Task: estimate the r2SCAN result for the (103) SrBa2O3 surface [Immm].
Answer: IP 3.21 eV

Task: estimate the r2SCAN+U result for the (010) NiLiSbO4 surface [Pmc2_1].
Answer: IP 6.70 eV

Q: What does r2SCAN+rVV10 give for the (10-1) Mg2Sr2Sb3 surface [C2/m]?
A: The IP is 3.66 eV.

Q: What does r2SCAN give for the (100) ZrTlCsTe3 surface [P2_1/c]?
A: The IP is 4.26 eV.

Q: What does r2SCAN give for the (100) BeB2C2 surface [Pbcn]?
A: The IP is 4.09 eV.

Task: estimate the r2SCAN result for a (0001) slab of hafnium molybdate (HfMo2O8) [P-3m1].
Answer: IP 9.20 eV

Q: What does r2SCAN give for the (211) Ta2Hg2O7 surface [Fd-3m]?
A: The IP is 7.51 eV.

Task: estimate the r2SCAN result for the (100) GaLaGeO5 surface [C2/c].
Answer: IP 6.72 eV

Task: estimate the r2SCAN+rVV10 result for the (111) Na2KAs surface [Fm-3m].
Answer: IP 2.02 eV

Q: What does r2SCAN give for the (10-14) CaGeB2O6 surface [R-3]?
A: The IP is 6.93 eV.

Q: What does r2SCAN+rVV10 give for the (10-1) V2MnK2O7 surface [C2/c]?
A: The IP is 4.22 eV.

Task: estimate the r2SCAN+rVV10 result for the (0001) CdMg2As2 surface [P-3m1].
Answer: IP 4.49 eV

Task: estimate the r2SCAN result for the (011) Ga2La2PbBaO8 surface [P-1].
Answer: IP 4.78 eV

Q: What does r2SCAN give for a (10-10) slab of silicon telluride (Si2Te3) [P6_122]?
A: The IP is 5.39 eV.

Task: estimate the r2SCAN+rVV10 result for the (211) surface of Sr4Bi3Te [Im-3m].
Answer: IP 3.03 eV

Q: What does r2SCAN give for the (111) MgLa2O4 surface [Pbcm]?
A: The IP is 5.06 eV.

Task: estimate the r2SCAN result for the (010) surface of Cs3Bi2NbV2O12 [C2/c].
Answer: IP 5.11 eV

Q: What does r2SCAN give for the (0001) PtCo2Na2Te6 surface [P-31m] (without spin polarization)?
A: The IP is 2.11 eV.

Task: estimate the r2SCAN+rVV10 result for the (010) surface of BeCN2 [Amm2].
Answer: IP 4.93 eV

Task: estimate the r2SCAN result for the (100) Ti3Bi6O14Te surface [Pnc2].
Answer: IP 5.34 eV

Q: What does r2SCAN give for the (10-1) Cs4RbSiBiAs2 surface [P2_1/m]?
A: The IP is 1.80 eV.

Q: What does r2SCAN+rVV10 give for the (110) surface of ZnSb2O4 [P42/mbc]?
A: The IP is 6.43 eV.

Task: estimate the r2SCAN result for the (010) Be2LiBO4 surface [Pc].
Answer: IP 6.11 eV

Q: What does r2SCAN+D4 give for the (0001) CdBi2Se4 surface [R-3m]?
A: The IP is 6.01 eV.

Task: estimate the r2SCAN+rVV10 result for the (110) Ga2InS3 surface [Pnnm].
Answer: IP 5.03 eV

Q: What does r2SCAN give for the (021) InPb2TlSe4 surface [Cmmm]?
A: The IP is 4.83 eV.

Q: What does r2SCAN+U give for the (001) NiCd2O4 surface [P4_122] (without spin polarization)?
A: The IP is 5.44 eV.

Q: What does r2SCAN give for the (0001) Zn2CaN2 surface [P-3m1]?
A: The IP is 3.88 eV.

Task: estimate the r2SCAN+rVV10 result for the (112) AuKH3 surface [P4/mbm].
Answer: IP 4.50 eV

Q: What does r2SCAN give for the (100) Al2GaP3 surface [Amm2]?
A: The IP is 5.51 eV.

Task: estimate the r2SCAN result for the (102) Zn2AgBO4 surface [I-42m].
Answer: IP 5.82 eV

Task: estimate the r2SCAN result for the (01-1) BaLa2HfB4O12 surface [P-1].
Answer: IP 6.13 eV